cubic intermetallic Sc2CdAl [Fm-3m, No. 225]
functional: DFT (r2SCAN)
compression modulus: 79 GPa